Computed values

[TASK] Cu7Al3 (space group No. 12): mean density of states in a window of roughly ±0.2 eV centred on EF = 0.234 states/eV per atom
[GGA-PBEsol] (101)-oriented Ni4CuAl5 surface (space group No. 123), 8.5 Å slab: mean density of states in a window of roughly ±0.2 eV centred on EF = 0.476 states/eV per atom
[optB88-vdW] Pd2AuSn4 (space group R-3m), (10-11) surface, 11.2 Å film: mean density of states in a window of roughly ±0.2 eV centred on EF = 0.325 states/eV per atom
[GGA-PBEsol] (100)-oriented Ru3Ir surface (space group No. 59), 6.4 Å slab (remark: doubtful): mean density of states in a window of roughly ±0.2 eV centred on EF = 1.269 states/eV per atom
[vdW-DF-cx] (100)-oriented NiAl2 surface (space group No. 71), 4.7 Å slab: mean density of states in a window of roughly ±0.2 eV centred on EF = 0.376 states/eV per atom
[SOGGA] MgZrZn2, (110) film, about 12 Å thick: mean density of states in a window of roughly ±0.2 eV centred on EF = 0.549 states/eV per atom
[DFT-LDA] (100)-oriented YPt2Si surface (space group No. 62), 10.9 Å slab: mean density of states in a window of roughly ±0.2 eV centred on EF = 0.606 states/eV per atom
[r²SCAN] (110)-oriented PdCu2Al surface (space group No. 216), 6.3 Å slab (remark: doubtful): mean density of states in a window of roughly ±0.2 eV centred on EF = 0.425 states/eV per atom